DFT results

Within PBEsol, TaNb2N4 in I4/mmm is found to have a net spin moment of 0.00 μ_B/atom.
RhB in P63/mmc was studied in r2SCAN, where its net spin moment equals 0.00 μ_B/atom.
Ir7Lu4As6 in Im-3m, no. 229 was studied in r2SCAN, where its net spin moment equals 0.00 μ_B/atom.
ScTi13N16 in P4/mmm was studied in r2SCAN, where its net spin moment equals 0.00 μ_B/atom.
NbLiN2 in I-42d, no. 122 was studied in r2SCAN, where its net spin moment equals 0.00 μ_B/atom.
Within r2SCAN+rVV10, Bi4Ir3NiHf3Lu in R3m, no. 160 is found to have a net spin moment of 0.00 μ_B/atom.
Within r2SCAN+rVV10, W2B3 in R-3m, no. 166 is found to have a net spin moment of 0.00 μ_B/atom.
Within r2SCAN, VTa3Sr4O12 in P4/mnc, no. 128 is found to have a net spin moment of 0.10 μ_B/atom.
Sc4Hf3O12 in P-1 was studied in r2SCAN, where its net spin moment equals 0.00 μ_B/atom.
HfPtO4 in Pmn2_1, no. 31 was studied in r2SCAN, where its net spin moment equals 0.00 μ_B/atom.
Within r2SCAN+rVV10, Zn2Mg2N2IBr in Pbca, no. 61 is found to have a net spin moment of 0.00 μ_B/atom.
RhNaGeO4 in Pmmn, no. 59 was studied in r2SCAN, where its net spin moment equals 0.00 μ_B/atom.
Within r2SCAN, Th2CN in R-3m is found to have a net spin moment of 0.00 μ_B/atom.
NiLa2Te6 in Amm2, no. 38 was studied in r2SCAN, where its net spin moment equals 0.00 μ_B/atom.
Within r2SCAN, Na4Ba3Ge2N6 in C2/m is found to have a net spin moment of 0.00 μ_B/atom.
GaCdAgTe3 in Cm, no. 8 was studied in r2SCAN+rVV10, where its net spin moment equals 0.00 μ_B/atom.